Calculations on a sulfur–oxygen defect pair (S_Ge–Oᵢ) in Ge (at the measured lattice, charge +1, spin 1/2, about C1 symmetry, nucleus: Ge with 4 Ge at 2.44 to 2.45 Å, 6.08 Å from the atom with the most spin) with PBEsol on HSE06 geometries yield a net spin on the atom (in its Voronoi cell) of 0.020 electrons. Calculations on a Mo atom (in F5Mo; bonded to 5 F, and to O of the surface) of reacted MoF6 (split into F5Mo (on Hf and O) and F (on Hf)) on HfO₂(001) (monoclinic, fluorinated, bridging F: 7.6 nm⁻²) (coverage 0.95 per nm²) with HSE06 ΔSCF on r²SCAN+rVV10 geometries (remark: its lab check passed, but had no case like this; one of several forms of this termination; the surface is metastable, as it has a lower form; its calibration, in a metal, may not carry over; other products may be lower; less sure, as electrons probably drifted into a level that the hole pulls down; functionals disagree widely; less sure for a transition metal in a compound) yield a core-level Mo 3d5/2 binding energy (from the vacuum level of the adsorbate-free surface, calibrated to one measured line) of 242.17 eV. With HSE06 on r²SCAN geometries, we obtain for an O atom (bonded to 2 Ga and 1 Zn; 3.66 Å from the defect) at an O vacancy holding one H (charge -1; as H on metal; the missing O was bonded to 2 Ga and 1 Zn; nearest metals Ga at 1.4 Å, Ga at 1.8 Å, Zn at 2.8 Å, Ga at 3.2 Å and Ga at 3.3 Å) in gallium zinc oxide (amorphous, 5 Ga per 1 Zn) (remark: such values missed their lab check; a learned potential made the glass; metals trap two of the electrons) a quadrupole coupling C_Q of ¹⁷O of 6.32 MHz. With RPBE, we obtain for Co substituting for Si at the coincidence interface of C54 TiSi2(001) with Si-terminated 3C-SiC(111) (one solute atom per 0.59 nm², matched at 3:7 surface cells, rotated by 10.7°, SiC strained by 1.6% and 1%, with a the shortest axis and c the longest) (remark: not checked against measurements; an idealized interface, with no sites tried inside the SiC) a segregation energy from a substitutional site in bulk TiSi2 (negative if bound) (most stable site) of -2.47 eV. Calculations on an ordered monolayer of the amine C4H11N (R-NH2 → RNH2*, R = butyl) on bare CoSi2(111), ending in a Si-Co-Si trilayer (4.1 molecules per nm², 2 per cell) with rev-vdW-DF2 (remark: this kind of calculation missed its lab check; such tilts were far too large; not every molecule is bonded to the surface) yield a mean tilt of the tails from the surface normal of 28 degrees. With rev-vdW-DF2, we obtain for solid Hf(C15H28N3)(NMe2)3 (C15H28N3 has SMILES CN(C)C(=NC1CCCCC1)[N-]C1CCCCC1) (molecular crystal, space group P21/c, 4 formula units per primitive cell, hypothetical packing copied from the Ti analogue) (remark: this method missed its lab check on differences between like compounds; this functional's sublimation energies depend on the pseudopotentials) a static sublimation energy (no vibrations) of 146.9 kJ/mol, a sublimation enthalpy at 298 K (estimated as the static energy minus 2RT) of 141.9 kJ/mol, an energy to separate the crystal into unrelaxed molecules of 153.8 kJ/mol and an energy change of a free molecule on relaxing from its shape in the crystal of -6.9 kJ/mol. Calculations on AlFI₂ adsorbed on Al-terminated D023-ZrAl₃(110) with r²SCAN+rVV10//rev-vdW-DF2 (remark: the same calculation in rev-vdW-DF2 missed its lab check on binding energies) yield a harmonic free energy of adsorption at 10 Pa (200 °C) of -1.40 eV, a harmonic free energy of adsorption at 10 Pa (300 °C) of -1.13 eV and a harmonic free energy of adsorption at 10 Pa (400 °C) of -0.86 eV. With ωB97M-V/SMD//B3LYP-D4, we obtain for Si–N bond scission by aqueous HF/H₃PO₄ in the SiN_x model cluster Si(NH₂)(OH)₂-N(SiH₃)₂ (3 further explicit waters, etchant at 1 mol/L, its parts already together, associative path) (remark: this method missed its lab check; probably overstates the barrier, as another protonated group would leave first; ωB97M-V's Si-N barriers are far below those from measured etch rates) a gas-phase electronic part of the Gibbs energy barrier at 25 °C of 129.9 kJ/mol, a continuum solvation part of the Gibbs energy barrier at 25 °C of -110.4 kJ/mol, a zero-point part of the Gibbs energy barrier at 25 °C of 3.0 kJ/mol, a thermal enthalpy part of the Gibbs energy barrier at 25 °C of -3.7 kJ/mol and an entropic (-TΔS) part of the Gibbs energy barrier at 25 °C of 9.0 kJ/mol. Calculations on an aluminum–carbon defect pair (Al_C–Cᵢ) in diamond (C) (charge -2, spin 1/2, about Cs symmetry, nucleus: Al with 5 C at 1.80 to 2.04 Å, part of the defect, 2.4 Å from the atom with the most spin) with HSE06 (remark: the isotropic part lacks core polarization) yield a principal ²⁷Al hyperfine value (smallest in size) of 2.43 MHz, a principal ²⁷Al hyperfine value (middle in size) of 2.71 MHz and a principal ²⁷Al hyperfine value (largest in size) of 5.52 MHz. Calculations on a single W adatom on the Cu(111) surface alloy with 25 at.% Au in the outermost layer with transition-state theory on r²SCAN+rVV10 (remark: not checked against measurements; the added element's arrangement is assumed; the prefactor is assumed, and may be tenfold off) yield a rate per path of exchange with a surface atom (25 °C) of 0.29 s⁻¹, a rate per path of exchange with a surface atom (100 °C) of 110 s⁻¹, a rate per path of exchange with a surface atom (250 °C) of 86000 s⁻¹ and a rate per path of exchange with a surface atom (400 °C) of 3.6e+06 s⁻¹. Calculations on germanium ad-atom on a single freestanding sheet of 2H-phase MoSe₂ with r²SCAN+rVV10 (remark: not checked against measurements) yield a binding energy of the free neutral atom to the sheet (positive if bound) of 1.24 eV. Calculations on gaseous SiCl2(OH) (name: dichloro(hydroxo)silicon) with binary-encounter-Bethe (BEB) theory on G0W0 levels//ωB97X-D3(BJ) (remark: not checked against measurements) yield an electron-impact ionization rate coefficient (Maxwellian electrons, kT = 2 eV) of 2.4e-16 m³/s, an electron-impact ionization rate coefficient (Maxwellian electrons, kT = 3 eV) of 2.1e-15 m³/s, an electron-impact ionization rate coefficient (Maxwellian electrons, kT = 5 eV) of 1.4e-14 m³/s and an electron-impact ionization rate coefficient (Maxwellian electrons, kT = 10 eV) of 7.8e-14 m³/s. Calculations on a beryllium–tellurium defect pair (Be_Ga–Te_Sb) in Ga1 Sb1 (in its lowest form at each charge) with HSE06 (remark: not checked against measurements) yield a relaxation volume (charge 0) of -12.5 Å³, a slope of the formation energy with tensile biaxial strain in the (001) plane (charge 0) of 49 meV/% and a slope of the formation energy with tensile strain under uniaxial stress along [110] (charge 0) of 24 meV/%. Calculations on cobalt incorporated on the titanium sublattice in anatase TiO₂ [I4₁/amd, tetragonal] (net spin 3 μB at charge 0 and 4 μB at charge -1, in a metastable form at charge 0) with DD-r²SCAN (remark: the same atoms are lower as another defect; a lower electronic state was found; such values missed their lab check) yield an emission width at 0 K (electron capture at charge 0) of 0.56 eV. With TASK, we obtain for interstitial H near the a-Al₂O₃/a-Si₃N₄ interface (3.8 Å into the amorphous Si3N4 from interface 2, bonded to 1 N at charge +1, bonded to 1 Si at charge -1) (remark: one site in one model; not converged with the cell's size; its depth differs with its charge; the same calculation in HSE06 missed its lab check) a transition level above valence band of amorphous Si3N4 (+1/-1) of 1.43 eV. With ωB97M-V//r²SCAN+rVV10, we obtain for the etch step (*N)SiF3 + HCl(g) + H2O(g) → *NH + H2O(g) + SiClF3(g) (HCl breaking the last Si-N back bond, with H2O as the proton's relay; once the site has reacted with 2 HF; the site also has a dative bond) on β-Si₃N₄(0001) with surface densities of 6.0 NH₂/nm² and 6.0 NH/nm² (1.50 nm² cell) (remark: r2SCAN+rVV10 missed its lab check on barriers; a higher saddle may lie on the way; other bonds change too; the reference surface relaxed to a lower form; the saddle covers only a later part of the step) an activation barrier (from the adsorbed state) of 1.45 eV, a transition-state energy (relative to the separated reactants) of -0.04 eV and an overall barrier (largest rise from any state to a later one, desorption included) of 1.55 eV. With transition-state theory on r²SCAN+rVV10, we obtain for the etch step (*NH)(*O)2SiF + HCl(g) → (*NH)(*O)SiClF + *OH (HCl breaking the Si-O back bond; NH in place of one of the site's O neighbours) on α-cristobalite SiO2(101) with 4.9 single silanols per nm² (1.63 nm² cell) (remark: this method missed its lab check on barriers) a log10 of the rate of crossing the barrier in s⁻¹ (from the gas at 1 Torr, per free site, 25 °C) of -18.9, a log10 of the rate of crossing the barrier in s⁻¹ (from the gas at 1 Torr, per free site, 250 °C) of -9.8, a log10 of the rate of crossing the barrier in s⁻¹ (from the gas at 1 Torr, per free site, 600 °C) of -4.8, a log10 of the rate constant of crossing the barrier in s⁻¹ (from the adsorbed state, 25 °C) of -14.4, a log10 of the rate constant of crossing the barrier in s⁻¹ (from the adsorbed state, 250 °C) of -3.0 and a log10 of the rate constant of crossing the barrier in s⁻¹ (from the adsorbed state, 600 °C) of 3.0. Calculations on dissociation of adsorbed SiHCl₃ into SiHCl₂* and Cl* on Si-terminated Mo₃Si(110) bearing 3.0 CO per nm² (1.35 nm² cell) with harmonic transition-state theory on RPBE//rev-vdW-DF2 (remark: DFT didn't follow the whole path) yield a log10 of the backward rate constant in s⁻¹ (300 °C, per site at unit coverages) of 4.2. With rev-vdW-DF2, we obtain for atomic H on the Si-terminated TaSi2(10-12) surface (the most weakly bound atom of an adsorbed layer of 9.8 H atoms/nm² (10 per cell), with the others left on the surface, most stable site) (remark: metastable, as a structure with another adatom moved lies lower) a largest displacement of a host atom (in the cell, from all its H atoms together) of 0.22 Å and a strain energy of the host lattice (in the cell, from all its H atoms together) of 0.97 eV. Calculations on silver incorporated on the indium sublattice in In1 P1 (net spin 1 μB at charge -1 and 0 μB at charge -2) with HSE06 + one-dimensional multiphonon theory (remark: other routes probably dominate; such values missed their lab check badly, and real capture can be far faster) yield a direct multiphonon capture cross-section at 300 K (electron capture at charge -1) of 5.6e-24 cm², a direct multiphonon capture cross-section at 450 K (electron capture at charge -1) of 2.8e-22 cm², a direct multiphonon capture coefficient at 300 K (electron capture at charge -1) of 2.3e-16 cm³/s and an activation energy of the capture cross-section near 300 K (electron capture at charge -1) of 0.26 eV. With r²SCAN+rVV10 on rev-vdW-DF2 geometries, we obtain for an ordered monolayer of the sulfonic acid C8H18O3S (R-SO3H → RSO3* + H*, R = octyl, H* on a surface anion) on bare RuO₂(110) surface (2.55 molecules per nm², 1 per cell) (remark: not checked against measurements; r2SCAN+rVV10's magnetism here may be an artefact) a work function of the uncoated surface of 5.60 eV. Calculations on cleavage on the (11-20) plane of Mg [P63/mmc] (cut between atomic planes 1.59 Å apart) with r2SCAN yield a rigid separation energy (at a rigid opening of 1.4 Å) of 0.951 J/m², a rigid separation energy (at a rigid opening of 1.9 Å) of 1.231 J/m², a rigid separation energy (at a rigid opening of 2.6 Å) of 1.468 J/m², a rigid separation energy (at a rigid opening of 3.6 Å) of 1.618 J/m² and a rigid separation energy (rigidly separated, far apart) of 1.697 J/m². With HSE06 on r²SCAN geometries, we obtain for an O atom (bonded to 2 In and 1 Zn; 3.97 Å from the defect) at an O vacancy holding one H (charge +1; as H on metal; the missing O was bonded to 1 In, 1 Ga and 1 Zn; nearest metals Zn at 1.9 Å, In at 2.2 Å, In at 3.0 Å, Zn at 3.1 Å and Zn at 3.1 Å) in amorphous oxide with a metal composition of In:Ga:Zn = 2:1:3 (remark: such values missed their lab check; a learned potential made the glass; includes a lasting rearrangement of the glass) a quadrupole coupling C_Q of ¹⁷O of 4.97 MHz. With DD-PBE0, we obtain for one H substituting for O in amorphous Al-Sn-Zn oxide (Al:Sn:Zn = 1:2:4) (remark: a learned potential made the glass; not checked against measurements) a standard deviation over sites of the lowest single-hop barrier (charge +1, from H on metal to a hydroxyl) of 0.37 eV and a standard deviation over sites of the lowest single-hop barrier (charge +1, H moves among the metals) of 0.68 eV.